First-principles data

With HISS, we obtain for O-vacancy defect near the interface of an amorphous Al2O3 film on amorphous InGa3Zn2O8 (2.6 Å into the a-InGa3Zn2O8 from interface 1) (remark: one site in one model; a metastable level in HSE06; the glass itself may hold the carrier; includes a wider rearrangement of the stack; a lower structure may be missing; the same calculation in HSE06 missed its lab check) an ε(+2/+1) − E_VBM, a-InGa3Zn2O8 of 3.79 eV.